| formula | case | theory | remark | soft-mode frequency along a [cm-1] | soft-mode frequency along b [cm-1] | soft-mode frequency along c [cm-1] | soft-mode share of the ionic permittivity along a | soft-mode share of the ionic permittivity along b | soft-mode share of the ionic permittivity along c |
|---|---|---|---|---|---|---|---|---|---|
| anatase cell of 16 TiO2 units with 1 Nd and 1 Ta occupying Ti positions | space group P1, fully optimized lattice, most stable atomic arrangement found, axes referred to ideal anatase with a ≤ b | GGA-PBEsol | the same calculation in r2SCAN+rVV10 missed its lab check; functionals disagree on whether it's polar; the cell is polar, so this may be a frozen ferroelectric's response | 256 | 129 | 288 | 0.30 | 0.10 | 0.24 |
| perovskite BaZrO3 with 1 In for Zr and 1 Nb for Zr in 8 formula units | lowest arrangement found, stress-free, space group P-1, pseudocubic axes a ≤ b ≤ c | LDA | the same calculation in r2SCAN+rVV10 missed its lab check; its symmetry isn't settled | 101 | 112 | 101 | 0.37 | 0.33 | 0.24 |